{"formula": "zinc-blende GaAs", "sg": "F-43m", "case": "Pt on Ga's site, charge -2, spin 1/2, about Cs symmetry, nucleus: As with 4 Ga at 2.45 to 2.47 Å, 6.1 Å from the atom with the most spin, mean of 2 alike", "xc": "HSE", "remark": "the isotropic part lacks core polarization; in a test radical the isotropic part was over 25% off the all-electron value", "isotropic ⁷⁵As hyperfine coupling a [MHz]": 47.6, "axial ⁷⁵As hyperfine coupling b (A∥ = a + 2b) [MHz]": 7.72}
{"formula": "α-gallium(III) nitride", "case": "As–Mn defect pair (As_N–Mn_Ga), charge -1, spin 5/2, about C3v symmetry, nucleus: As with 3 Ga at 2.25 Å and 1 Mn at 2.35 Å, part of the defect, 2.35 Å from the atom with the most spin", "xc": "r²SCAN on HSE06 geometries", "remark": "the isotropic part lacks core polarization; in a test radical the isotropic part was over 25% off the all-electron value", "isotropic ⁷⁵As hyperfine coupling a [MHz]": 45.0, "axial ⁷⁵As hyperfine coupling b (A∥ = a + 2b) [MHz]": 1.33}